Formula & Functional & Remark & Result \\
\hline
Pmn2$_1$ WTe$_2$ (001)/Fm$\bar{3}$m PaN (111) interface & r2SCAN+rVV10 & - & work of separation 2.04 J m⁻²; minimum distance across the interface d$_{min}$ 3.08 Å; contact potential across the interface 1.35 eV \\
junction between BaTi$_{0.25}$Hf$_{0.75}$O$_3$ and CaZrO$_3$ (substrate: PrScO$_3$(001)) & a dielectric-dependent hybrid + SOC & this method failed a lab check: barrier for electrons & CBO (CaZrO3 − BaTi0.25Hf0.75O3) 1.41 eV \\